First-principles data

| compound | space group | system | theory | remark | result |
|---|---|---|---|---|---|
| β-Si3N4(0001) with 6.0 F and 6.0 NH per nm² | - | surface F atom (bonded to Si, and to Al of the adsorbate; level with the adsorbate-free surface's top heavy atom) beside intact adsorbed AlMe2Cl, coverage 0.67 per nm² | r2SCAN+rVV10 | - | fluorine–silicon bond length 1.64 Å; bond length between surface F and adsorbate Al 1.97 Å |
| amorphous indium gallium zinc oxide with an atomic ratio of In:Ga:Zn = 3:1:1 | - | In atom (with a share of the trapped electrons; neighbours O at 2.14, 2.27, 2.28, 2.37 and 2.38 Å; nearest metal Zn at 2.76 Å; 1.83 Å from the defect) at an O vacancy (charge 0; the missing O was bonded to 2 In and 2 Zn; nearest metals Zn at 1.6 Å, Zn at 1.8 Å, In at 1.8 Å, In at 2.5 Å and Zn at 3.7 Å) | LAK on r2SCAN geometries | such values missed their lab check, which had only other elements; a learned potential made the glass | C_Q(¹¹⁵In) 168 MHz; EFG asymmetry parameter η 0.30 |
| diamond-cubic germanium | Fd-3m | rhenium at a substitutional site (ReGe), most stable geometry for each charge state | r²SCAN | - | relaxation volume ΔV_rel of the -1 charge state, Fermi energy at the valence band edge -0.3 Å^3; Ω_rel for q = -1 with EF at the conduction-band minimum -7.8 Å^3; ∂E^f/∂ε_biax, (001) plane, tensile ε > 0, q = -1, EF = VBM 2 meV/%; first derivative of the defect formation energy with respect to tensile strain, [110] uniaxial stress, q = -1, Fermi level pinned at the top of the valence band 1 meV/% |
| Ti at the Σ9 symmetric tilt boundary with GB plane (221) and tilt axis [1-10] in bcc W | - | one impurity atom per 0.90 nm² | RPBE | the same calculation in r2SCAN missed its lab check | ΔE_seg for the most stable segregation site, bulk W substitutional reference (negative = attractive) -0.15 eV |
| ZrO2 (polar orthorhombic, No. 29) doped with Ba and W on 3.12% and 3.12% of the cation sites respectively | - | zero external stress, single Zr30BaWO64 SQS cell, lowest-lying free (unconstrained) switching path found, 32-f.u. cell | LDA | not checked against measurements | energy barrier to polarisation reversal, ΔEb 18.1 meV per formula unit |
| O dangling bond (backed by one Si) with added H near the interface of SiO2 on Si(111) | - | 4.2 Å deep in a-SiO2, measured from interface 1 | r²SCAN | one site in one model; the defect moves or rebonds away from this site; its rebonding leaves an atom further out short of a bond; a lower structure may be missing; the same calculation in HSE06 missed its lab check | ΔE_pass (molecular H2 reference, EF at Si midgap, negative if exothermic) -0.30 eV |
| zinc-blende gallium arsenide | F-43m | beryllium–vacancy defect pair (BeGa–VAs), charge 0, Cs symmetry, local vibrational mode: the 2nd highest of 3, mainly a stretch of As-Be | r²SCAN | - | harmonic frequency ω 558 1/cm; harmonic vibrational frequency (64-site supercell, single k-point) 570 1/cm |
| splitting of surface-bound SiHC(CH3)(NCH3)2 into surface-bound SiC(CH3)(NCH3)2 and one hydrogen adatom on the nickel/silicon-terminated (010) face of NiSi (b the shortest axis, c the longest) | - | - | optB88-vdW//rev-vdW-DF2 | not checked against measurements; the surface itself rearranges; a pose that displaces a surface atom is lower | ΔE_rxn (species adsorbed separately) 0.02 eV |
| H loss from Si2H6* to give SiH3SiH2* and H* on the Si-terminated (10-12) facet of NbSi2 already carrying 5.2 I adatoms per nm² | - | 1.53 nm² surface supercell | RPBE//rev-vdW-DF2 | not checked against measurements; the surface itself rearranges; an adsorbed state may be short-lived; the layer rearranges into a higher form than its reference, and a lower one may exist | ΔE_rxn (species adsorbed separately) -0.63 eV |
| single Ni interstitial in amorphous SiO2 containing one OH group for every six Si atoms | - | +1 charge state, average over supercells | PBEsol on r2SCAN geometries | not checked against measurements; the glass is a bond-switching model | barrier for 10 Å migration out of its deepest site 0.95 eV |
| reaction Ni(CH2CHCH2)2* → Ni(CH2CHCH2)* + CH2CHCH2* on Ni-terminated δ-Ni2Si(100) (axes b < a < c) precovered with 4.8 I per nm² | - | 1.05 nm² surface supercell | harmonic transition-state theory on optB88-vdW//rev-vdW-DF2 | the same calculation in rev-vdW-DF2 missed its lab check on clean surfaces' barriers; close to its periodic image, so may depend on the cell's size; the layer rearranges into a higher form than its reference, and a lower one may exist; may be too fast, as any rise to the separated fragments isn't counted | log10 of the forward rate coefficient in s⁻¹ at 200 °C 6.5; log10 of the forward rate coefficient in s⁻¹ at 300 °C 7.4; log10 of the forward rate coefficient in s⁻¹ at 400 °C 8.1 |
| rock-salt magnesium oxide | - | sodium–sodium defect pair (NaMg–NaMg), charge state -1, total spin 1/2, approximate point group C2v | HSE06 | HSE06, which gave the structure, may spread the hole too far | combined contribution of all magnesium atoms to the net spin magnetisation -0.02 electrons; combined contribution of all sodium atoms to the net spin magnetisation 0.01 electrons; combined contribution of all oxygen atoms to the net spin magnetisation 1.01 electrons |
| 4H-SiC | P63mc | Ge on Si's site next to vanadium (V, which isn't a vacancy) on Si's site, 4H polytype, charge +1, on the Si site with 4 C at 1.89 to 1.90 Å and the Si site with 4 C at 1.88 to 1.89 Å | r²SCAN | - | average Bader charge of 4 Si atoms 4.1 Å from the defect center 2.77 e; net Bader charge of one carbon atom located 4.5 Å from the centre of the defect -2.76 e; net Bader charge of one silicon atom located 4.6 Å from the centre of the defect 2.77 e |
| reaction Ir(MeCp)(chd)* → Ir(MeCp)* + chd* on Ir(111) precovered with 5.6 CO per nm² | - | 1.61 nm² cell, chd: 1,3-cyclohexadiene | RPBE//rev-vdW-DF2 | includes a transfer of charge that depends on the cell, and is probably overstated; DFT didn't follow the whole path; the reactant is unbound in this method, so this means little | reaction barrier measured from the adsorbed reactant 1.90 eV |
| amorphous ternary oxide containing indium and zinc in a mole ratio of 1 to 2 | - | O atom (bonded to 3 In; 2.44 Å from the defect) at interstitial H (charge -1; as a hydroxyl; nearest metals Zn at 2.3 Å, Zn at 2.4 Å, In at 2.8 Å, Zn at 3.0 Å and In at 3.0 Å) | LAK on r2SCAN geometries | such values missed their lab check; a learned potential made the glass; it may ionize in a larger cell; metals trap two of the electrons, and in HSE06 such forms are almost never as stable as charge +1 | ¹⁷O QCC (C_Q) 5.44 MHz |
| amorphous ternary oxide containing indium and gallium in a mole ratio of 2 to 1 | - | In atom (bonded to 6 O; 3.46 Å from the defect) at interstitial H (charge +1; as a hydroxyl; nearest metals Ga at 2.6 Å, In at 2.7 Å, In at 2.8 Å, In at 2.8 Å and Ga at 3.1 Å) | r²SCAN | not checked against measurements; a learned potential made the glass; without the cell's charged background, about 0.2 eV higher per unit of positive charge; with the core hole its sign may differ | In 1s binding energy shift without final-state effects, relative to the In average in the defect-free film 0.11 eV; initial-state chemical shift of the In 1s XPS binding energy from the same atom's defect-free value 0.07 eV |